Computed values

[DFT (PBEsol)] Fr₃Bi (Fm-3m), Ge substituting for Bi, 1 out of 8: ΔE_sub = 2.2 eV
[SOGGA] Bi3PS3 (P21/m), Cl substituting for S (site 2 of 3), 1 in 12: calculated gap between the highest occupied and lowest unoccupied levels = 0.000 eV
[DFT (PBEsol)] Y6Ni2LiCu3Al6 (P-6): DOS near EF (about ±0.4 eV) = 0.754 states/eV per atom, enthalpy of mixing ΔH_mix from the P-62m end members Y₃NiCu₂Al₃ and Y₃NiLi₂Al₃ = 1.198 meV/atom
[DFT (PBEsol)] NaTl3Cu4Te2O12 (C2/m), Sb substituting for Cu, 1 in 8 (remark: not the ground state): ΔE_sub = -0.7 eV
[vdW-DF2] MnNi5 (Cmmm): total magnetic moment per atom = 1.0 μ_B/atom
[DFT (r2SCAN)] anticotunnite Mg₂Si: length of lattice vector a = 7.006 Å, unit cell dimension b = 4.189 Å, length of lattice vector c = 7.993 Å, crystal density = 2.171 g/cm3, average nearest-neighbor distance ⟨dNN⟩ = 2.686 Å, separation of the closest pair of atoms = 2.634 Å [measured: Mg2Si (Fm-3m): density 2 g/cm³ (300 K, X-ray)]
[DFT (r2SCAN)] calcite-type FeBO₃, Co substituting for Fe, 1 out of 8: length of lattice vector a = 4.618 Å, length of lattice vector c = 14.46 Å, doped-site bond distance d_avg, averaged over the 6 nearest neighbours = 2.021 Å, relative change in volume per atom = -0.427 %
[rVV10] Hf₂Ta₂SSe₇ (P3m1): DOS near EF (about ±0.4 eV) = 0.384 states/eV per atom
[DFT (r2SCAN)] FePt₅ (P-62m): formation energy from the elements = -0.1 eV/atom
[AM05] LiBC₄N₄ (P-43m), Ge substituting for B, 1 out of 4 (remark: doubtful: it includes the strain energy of another functional's geometry): ΔE_sub = 4.8 eV
[HISS] SnGe₂ (I4₁/amd), (001) face, 18.0-Å-thick slab passivated with hydrogen: calculated Eg (direct) = 0.763 eV
[DFT (PBEsol)] KBr2 (C2/m), (010) surface, 4.9 Å film: calculated E_gap = 2.4 eV
[DSH] CdHgZn₂S₄ (P-42m), neutral Hg-on-Zn antisite, periodic cell with 32 atoms: calculated largest gap near EF = 2.154 eV, calculated gap between the highest occupied and lowest unoccupied levels = 2.154 eV
[r2SCAN+rVV10] BaPb₃ (R-3m), (0001) face, slab thickness = 22.9 Å: DOS near EF (about ±0.2 eV) = 0.447 states/eV per atom
[DFT (r2SCAN)] ordered Zr₀.₅Ti₁.₅Ge (I4mm), (100) face, slab thickness = 5.6 Å: work function φ = 3.8 eV
[hybrid DFT (HSE06)] La₃ScO₆ (R-3), neutral missing Sc atom (site 2 of 2), 40-atom cell, chemical potentials of the pure elements (remark: doubtful: it includes the strain energy of another functional's geometry): defect formation enthalpy ΔHf = 16.0 eV
[DFT (r2SCAN)] KMgBi (P4/nmm), neutral interstitial Ar atom, 24-atom cell, chemical potentials of the pure elements: defect formation enthalpy ΔHf = 1.2 eV
[hybrid DFT (HSE06)] RaAgPoF (P4/nmm), (101) face, slab thickness = 8.4 Å: calculated Eg (direct) = 0.968 eV
[vdW-DF2] RuBiAs (P2₁/c), (010) face, slab thickness = 9.7 Å: work function φ = 4.7 eV
[hybrid DFT (HSE06)] AlB2-type YB2 (P6/mmm): DOS near EF (about ±0.4 eV) = 0.245 states/eV per atom
[HISS] Ni₃Ge₄ (C2/m): calculated E_gap = 0.0 eV
[DFT (r2SCAN)] Hf₂ZrN₄ (Cmcm), neutral missing N atom (next to 3 Hf and 2 Zr), periodic cell with 42 atoms (remark: doubtful): total spin magnetic moment of the cell = 0.000 Bohr magnetons, largest atomic spin magnetic moment = 0.000 Bohr magnetons
[WC] rock-salt ScS (Fm-3m): DOS near EF (about ±0.4 eV) = 0.546 states/eV per atom
[DFT (PBEsol)] Ba2YS3 (C2/m): incompressibility = 61 GPa
[hybrid DFT (HSE06)] InGeI₃ (Cmcm): calculated largest gap near EF = 2.268 eV, calculated gap between the highest occupied and lowest unoccupied levels = 2.268 eV
[PET-MAD-S 1.6 (machine-learned potential)] TiNbZnSn (Pmmm), neutral Sn-on-Ti antisite, 32-atom cell, chemical potentials of the pure elements: defect formation enthalpy ΔHf = 1.8 eV
[DFT (PBEsol)] Ir₂CoZn (R3m): DOS near EF (about ±0.2 eV) = 0.861 states/eV per atom, Fermi-surface average of vF = 3.398 10⁵ m/s, spin polarization ratio near the Fermi energy = -21.79 %, largest atomic spin magnetic moment = 1.701 Bohr magnetons
[PET-OMAD-S (machine-learned potential)] KIn₂ClBr₂ (I4/mmm), neutral missing K atom, 30-atom cell, chemical potentials of the pure elements: defect formation enthalpy ΔHf = 2.3 eV
[DFT (r2SCAN)] TiNi2Al (Fm-3m): DOS near EF (about ±0.2 eV) = 0.815 states/eV per atom, Fermi-surface average of vF = 3.240 10⁵ m/s
[SCAN+rVV10] Ca₃Cu₇Ga₂ (C2/m), neutral Cu-on-Ga antisite, 36-atom cell, chemical potentials of the pure elements (remark: doubtful: it includes the strain energy of another functional's geometry): defect formation enthalpy ΔHf = 0.7 eV
[hybrid DFT (HSE06)] TiV₂C₂ (Immm) (remark: doubtful: it includes the strain energy of another functional's geometry): formation energy from the elements = -0.8 eV/atom
[MGGAC] CaZnSe₂ (Cmmm): electron band mass = 0.27 m0